Crystal, Space group, System, Method, Result
cadmium zinc sulfide (CdZnS2), "P3m1, No. 156", "ε_[1-100] = -1.2%, uniaxial", PET-OMat-S (machine-learned potential), "energy relative to the unstrained cell 0.626 meV/atom; uniaxial stress, positive in tension -0.726 GPa"
alpha-cadmium sulphate, -, "ε_[001] = -3%, uniaxial", DFT-PBE, "energy relative to the unstrained cell 2.557 meV/atom; uniaxial stress, positive in tension -1.788 GPa"
zinc-blende SiGe, F-43m, -0.8% biaxial strain in the (110) plane, DFT-PBE, "energy relative to the unstrained cell 1.561 meV/atom; mean in-plane stress, positive in tension -1.429 GPa"
4H-germanium, -, (0001) plane strained biaxially by +2%, DFT (LDA), "energy relative to the unstrained cell 9.070 meV/atom; mean in-plane stress, positive in tension 3.121 GPa"
wurtzite aluminum nitride, -, "+1.6% (10-10) biaxial strain, out-of-plane dimension fixed", MEAM (force field), "energy relative to the unstrained cell 8.310 meV/atom; mean in-plane stress, positive in tension 7.678 GPa"
magnesium zinc oxide (Mg2ZnO3), "C2/m, No. 12", "-3% (010) biaxial strain, out-of-plane dimension fixed", PET-OMAD-S (machine-learned potential), "energy relative to the unstrained cell 24.09 meV/atom; mean in-plane stress, positive in tension -14.21 GPa"
strontium zirconium oxide (Sr2ZrO4), "Pbam, No. 55", (010) plane strained biaxially by -0.5%, rigid-ion Morse (force field), "energy relative to the unstrained cell 0.396 meV/atom; mean in-plane stress, positive in tension -0.826 GPa"
Mg2SSe, P-4m2, +2.4% biaxial strain in the (001) plane, DFT-PBE, "energy relative to the unstrained cell 3.893 meV/atom; mean in-plane stress, positive in tension 1.021 GPa"
CrTi3ZrN5, I4mm, -2.4% biaxial strain in the (001) plane, PET-OMat-S (machine-learned potential), "energy relative to the unstrained cell 21.45 meV/atom; mean in-plane stress, positive in tension -14.87 GPa"
Si3GeSn2, "Imm2, No. 44", "ε_[010] = +1%, uniaxial", GFN1-xTB (tight binding), "energy relative to the unstrained cell 0.597 meV/atom; uniaxial stress, positive in tension 0.736 GPa"
BaSrZrSnO6, "F-43m, No. 216", (001) plane strained biaxially by -0.8%, MACE-MPA-0 (machine-learned potential), "energy relative to the unstrained cell 1.853 meV/atom; mean in-plane stress, positive in tension -2.579 GPa"
tungsten molybdenum nitride (WMoN2), "P3m1, No. 156", "ε_[11-20] = +3.6%, uniaxial", PET-OMAD-S (machine-learned potential), "energy relative to the unstrained cell 15.86 meV/atom; uniaxial stress, positive in tension 14.14 GPa"
wurtzite zinc telluride, "P63mc, No. 186", (0001) plane strained biaxially by -0.5%, PBE+D3(BJ), "energy relative to the unstrained cell 0.476 meV/atom; mean in-plane stress, positive in tension -0.477 GPa"
In3AsSb2, P3m1, +0.5% biaxial strain in the (0001) plane, SevenNet-0 (machine-learned potential), "energy relative to the unstrained cell 0.310 meV/atom; mean in-plane stress, positive in tension 0.291 GPa"
Pt2ZnAg, P4/mmm, -2% biaxial strain in the (001) plane, MACE-MPA-0 (machine-learned potential), "energy relative to the unstrained cell 6.873 meV/atom; mean in-plane stress, positive in tension -3.675 GPa"
indium gallium selenide (InGaSe2), "R3m, No. 160", (0001) plane strained biaxially by -1.6%, PBEsol+D3(BJ), "energy relative to the unstrained cell 4.448 meV/atom; mean in-plane stress, positive in tension -1.712 GPa"
pyrite-type iridium dioxide, -, (111) plane strained biaxially by +1%, PET-OMat-S (machine-learned potential), "energy relative to the unstrained cell 3.176 meV/atom; mean in-plane stress, positive in tension 5.048 GPa"
intermetallic TaW2Mo2, "Fmm2, No. 42", shear strain of +2.25% between the [001] and [100] directions, PET-OMat-S (machine-learned potential), energy relative to the unstrained cell 2.608 meV/atom; shear stress 2.261 GPa
RbMg2AsSe, "I-4m2, No. 119", (001) plane strained biaxially by -0.5%, PET-OMAD-S+D3(BJ) (machine-learned potential), "energy relative to the unstrained cell 0.379 meV/atom; mean in-plane stress, positive in tension -0.399 GPa"
Pb4SnS3Te2, "I4mm, No. 107", "ε_[110] = -2%, uniaxial", DFT (LDA), "energy relative to the unstrained cell 5.035 meV/atom; uniaxial stress, positive in tension -2.918 GPa"
Cd2SSe, P3m1, -0.75% uniaxial strain along [0001], PET-OMAD-S (machine-learned potential), "energy relative to the unstrained cell 0.310 meV/atom; uniaxial stress, positive in tension -0.479 GPa"
ZnPbO2, P4mm, "+1.6% uniaxial strain along [110], other dimensions held", rev-vdW-DF2, "energy relative to the unstrained cell 2.198 meV/atom; uniaxial stress, positive in tension 2.977 GPa"
gallium aluminum oxide (Ga3AlO6), "Cm, No. 8", "ε_[001] = +0.75%, uniaxial", SevenNet-0 (machine-learned potential), "energy relative to the unstrained cell 0.380 meV/atom; uniaxial stress, positive in tension 1.541 GPa"
cesium gold sulfide (Cs4Au6S5), "P31m, No. 157", "-1.5% strain along the [11-20] axis, no transverse cell relaxation", PET-OMat-S+D3(BJ) (machine-learned potential), "energy relative to the unstrained cell 0.470 meV/atom; uniaxial stress, positive in tension -0.353 GPa"
lithium silver antimonide (Li2AgSb), "Cmcm, No. 63", "+2.4% (001) biaxial strain, out-of-plane dimension fixed", DFT-PBE, "energy relative to the unstrained cell 4.449 meV/atom; mean in-plane stress, positive in tension 1.456 GPa"
Sn3PtSe8, P-3m1, -1% biaxial strain in the (0001) plane, rev-vdW-DF2, "energy relative to the unstrained cell 1.874 meV/atom; mean in-plane stress, positive in tension -1.225 GPa"
indium gallium sulfide (InGaS2), "P-6m2, No. 187", (0001) plane strained biaxially by +1.5%, DFT (LDA), "energy relative to the unstrained cell 3.573 meV/atom; mean in-plane stress, positive in tension 1.667 GPa"
intermetallic PdNiAg2, "Pmmm, No. 47", "+1.6% (010) biaxial strain, out-of-plane dimension fixed", SevenNet-l3i5 (machine-learned potential), "energy relative to the unstrained cell 6.585 meV/atom; mean in-plane stress, positive in tension 4.002 GPa"
hafnium tin sulfide (HfSn3S8), "P2/m, No. 10", "+1% (001) biaxial strain, out-of-plane dimension fixed", PBE+D3(BJ), "energy relative to the unstrained cell 2.021 meV/atom; mean in-plane stress, positive in tension 1.508 GPa"
Cu2MnGeS4, Pmn21, +3% shear strain between [001] and [100], SevenNet-l3i5 (machine-learned potential), energy relative to the unstrained cell 1.049 meV/atom; shear stress 0.582 GPa
Sn2S3Se, "P3m1, No. 156", "-3.6% (0001) biaxial strain, out-of-plane dimension fixed", PBE+D3(BJ), "energy relative to the unstrained cell 31.57 meV/atom; mean in-plane stress, positive in tension -6.439 GPa"
intermetallic Ag2Al3, "P-3m1, No. 164", "-4.5% strain along the [0001] axis, no transverse cell relaxation", EAM (force field), "energy relative to the unstrained cell 16.17 meV/atom; uniaxial stress, positive in tension -6.333 GPa"